DFT results

[PBEsol] ZrNiSi₂ (space group P4/mmm), in the unit cell of TiNiSi₂: N(E) within ~0.2 eV of EF = 0.395 states/eV per atom, maximum spin magnetic moment on a single atom = 0.000 Bohr magnetons
[r2SCAN] MnRuSn₄ (space group I422): N(E) within ~0.2 eV of EF = 0.427 states/eV per atom, spin polarisation near the Fermi level = -25.14 %, maximum spin magnetic moment on a single atom = 3.455 Bohr magnetons
[rev-vdW-DF2] PtPdSi (space group F-43m), under uniaxial strain of +3% in the [001] direction (remark: doubtful): N(E) within ~0.2 eV of EF = 0.356 states/eV per atom, mean carrier speed at the Fermi energy = 7.868 10⁵ m/s, strain energy per atom = -4.166 meV/atom
[PBEsol] BiRuO₃ (space group R3c), (0001)-plane biaxial strain: +3%, cell clamped out of plane: N(E) within ~0.2 eV of EF = 0.699 states/eV per atom, strain energy per atom = 30.61 meV/atom, ⟨σ∥⟩ (tension positive) = 13.20 GPa
[r2SCAN] MoReS4, sheet, +1.6% biaxial strain in its plane: N(E) within ~0.2 eV of EF = 0.555 states/eV per atom
[GFN1-xTB (tight binding)] CGe₂Si₅ (space group R3m): N(E) within ~0.2 eV of EF = 0.082 states/eV per atom
[PBE] Cu₂PbTiO₄ (space group I-4m2), at 20 GPa (remark: doubtful): N(E) within ~0.2 eV of EF = 0.233 states/eV per atom
[LDA] LiPd₂Pb (space group Fm-3m), in the unit cell of LiPd₂Ge: N(E) within ~0.2 eV of EF = 0.356 states/eV per atom, mean carrier speed at the Fermi energy = 9.118 10⁵ m/s
[PBEsol] AgInCuSn (space group Pmn21), +1.2% shear strain between [100] and [010]: N(E) within ~0.2 eV of EF = 0.357 states/eV per atom, strain energy per atom = 0.291 meV/atom, shear stress τ = 0.378 GPa
[PBEsol] HFeSe₂ (space group Pnnm): N(E) within ~0.2 eV of EF = 0.452 states/eV per atom, spin polarisation near the Fermi level = 8.12 %, maximum spin magnetic moment on a single atom = 0.718 Bohr magnetons
[WC] Fe₃Si (space group Pm-3n): N(E) within ~0.2 eV of EF = 0.746 states/eV per atom, spin polarisation near the Fermi level = -8.99 %, maximum spin magnetic moment on a single atom = 2.184 Bohr magnetons [experiment: Fe3Si (DO3, Fm-3m): ordered moment = 2.2 μB (for Fe, B site)]
[r²SCAN+rVV10] ScSb₂S₄I (space group P4/mmm): N(E) within ~0.2 eV of EF = 0.209 states/eV per atom
[PBEsol] calcite-type FeBO₃ (remark: not the ground state; doubtful): N(E) within ~0.2 eV of EF = 0.655 states/eV per atom, spin polarisation near the Fermi level = -29.01 %, maximum spin magnetic moment on a single atom = 3.851 Bohr magnetons [experiment: ordered moment = 4.7 μB (for Fe, 77 K)]
[LDA] CoCu (space group Cmmm), at 20 GPa: N(E) within ~0.2 eV of EF = 0.951 states/eV per atom, mean carrier speed at the Fermi energy = 3.371 10⁵ m/s, spin polarisation near the Fermi level = -66.45 %, maximum spin magnetic moment on a single atom = 1.552 Bohr magnetons
[LDA+SOC] LaPt3B (space group P6/mmm), +0.8% biaxial strain in the (0001) plane: N(E) within ~0.2 eV of EF = 0.465 states/eV per atom
[LDA] TiSn₂S₃Se₃ (space group P3m1), -1.6% isotropic strain within the (0001) plane: N(E) within ~0.2 eV of EF = 0.105 states/eV per atom
[LDA] γ-TiCu, at 3 GPa: N(E) within ~0.2 eV of EF = 0.564 states/eV per atom, mean carrier speed at the Fermi energy = 3.980 10⁵ m/s
[PBE] Si-II: N(E) within ~0.2 eV of EF = 0.356 states/eV per atom, mean carrier speed at the Fermi energy = 12.65 10⁵ m/s, Voigt–Reuss–Hill shear modulus = 53.93 GPa, isotropic Young's modulus in the Voigt–Reuss–Hill (VRH) scheme = 138.5 GPa, energy relative to the diamond cubic phase = 293.6 meV/atom, Hill-averaged Poisson ratio = 0.284 [experiment: Si (Fd-3m): shear modulus = 66.2 GPa; Si (cubic, Fd-3m): Poisson's ratio = 0.28; Si (phase not stated): Young's modulus = 170 GPa (polycrystal, 298 K, polysilicon, uncertainty 10 GPa)]
[PBE+D3(BJ)] TiSSe (space group P-3m1): N(E) within ~0.2 eV of EF = 0.277 states/eV per atom, Voigt–Reuss–Hill shear modulus = 33.53 GPa, isotropic Young's modulus in the Voigt–Reuss–Hill (VRH) scheme = 80.48 GPa, elastic tensor component C11 = 131.5 GPa, elastic tensor component C12 = 26.24 GPa, elastic tensor component C13 = 14.59 GPa
[PBEsol] Ga₄P₃N (space group P-43m) (remark: doubtful): N(E) within ~0.2 eV of EF = 0.027 states/eV per atom
[WC] Ta3Ge4Si2 (space group C2): N(E) within ~0.2 eV of EF = 0.387 states/eV per atom
[PBEsol] HfTi4N5 (space group I4/m), -2.4% uniaxial strain along [100], other dimensions held: N(E) within ~0.2 eV of EF = 0.402 states/eV per atom
[PW91] RuCoAl₂ (space group P4/mmm): N(E) within ~0.2 eV of EF = 0.523 states/eV per atom, mean carrier speed at the Fermi energy = 4.141 10⁵ m/s
[r2SCAN] BaAg₂Ga (space group R-3m), +1.5% isotropic strain within the (0001) plane: N(E) within ~0.2 eV of EF = 0.543 states/eV per atom